{"formula": "YSc3InN5", "sg": "No. 107", "xc": "PBEsol", "remark": "doubtful", "minimum optical phonon frequency ω_min at the Γ point (imaginary modes negative) [cm-1]": -97.99}
{"formula": "ZrS", "sg": "P4/nmm", "case": "(001) surface, 5.4 Å film", "xc": "PBEsol", "remark": "doubtful: it includes the strain energy of another functional's geometry", "specific surface energy [J m-2]": 0.48}
{"formula": "CoNiCu", "sg": "No. 156", "xc": "PBEsol", "magnetic moment [μB per atom]": 0.70}
{"formula": "Ge2SnSi3N8", "sg": "No. 6", "xc": "SevenNet-l3i5+D3(BJ) (machine-learned potential)", "atomic volume [Å³/atom]": 11.9}
{"formula": "ZrRuN2", "sg": "No. 166", "xc": "PBE", "ΔHf [eV/atom]": -0.71}
{"formula": "β-Ge3N4", "sg": "P63/m", "case": "neutral Ge interstitial, 42-atom cell, N-rich", "xc": "r²SCAN", "remark": "doubtful", "E_form [eV]": 5.61}
{"formula": "LaB12Pb", "sg": "No. 123", "case": "V_B^0 defect (site 2 of 3), supercell of 28 atoms", "xc": "PBEsol", "D(E) averaged from about 0.4 eV below to about 0.4 eV above EF [states/eV per atom]": 0.146}
{"formula": "ScInSi2O7", "sg": "C2", "xc": "PBEsol", "ΔHf [eV/atom]": -2.78}